DFT results

Task: estimate the r2SCAN+rVV10 result for Sb$_2$SeS$_2$ in C2/m.
Answer: E$_b$ (hydrogenic acceptor) 15.0 meV, effective acceptor Bohr radius a$_A$ 16.2 angstrom, ionisation energy of a hydrogen-like donor 9.6 meV, effective Bohr radius of a hydrogenic donor 25.0 angstrom and static dielectric constant for point-charge screening 31.0

Task: estimate the r2SCAN meta-GGA result for Cu$_{11}$ZnGa$_4$ intermetallic in Pmm2.
Answer: V/N 12.3 Å³ per atom

Task: estimate the r2SCAN meta-GGA result for potassium scandium tantalum nitride (KSc$_2$Ta$_3$N$_6$) in P$\bar{6}$m2 (remark: the magnetic order is undecided).
Answer: largest atomic magnetic moment 0.14 μ_B, spontaneous magnetization 0.09 T and abs((N_↑ − N_↓)/(N_↑ + N_↓)) at E$_F$ 71 %

Q: What does r2SCAN meta-GGA give for CaGaSiN3 in Pmc21?
A: The V/N is 12.1 Å³ per atom.

Task: estimate the HSE06 hybrid DFT result for titanium vanadium oxide (TiVO$_3$) in R3c.
Answer: net magnetization 0.00 Bohr magnetons per atom

Task: estimate the r2SCAN meta-GGA result for a (10$\bar{1}$4)-oriented Zr$_2$CO surface in R$\bar{3}$m (remark: on (10−14), with the saddle 0.20 eV below the gas).
Answer: ΔE‡_diss from NH$_3$(g) (r²SCAN) 0.00 eV

Q: What does r2SCAN meta-GGA give for Ca$_5$Ge$_2$HI in I4/mcm?
A: The net magnetization is 0.00 Bohr magnetons per atom.

Q: What does the study of doping limits (r2SCAN, against HSE06's band edges) give for barium lead titanium oxide (BaPb$_2$Ti$_2$O$_7$) in Imm2?
A: The lowest Fermi level attainable by p-type doping, referenced to the VBM is 1.05 eV and the n-type doping limit (E$_{CBM}$ − E$_F$) is 1.02 eV.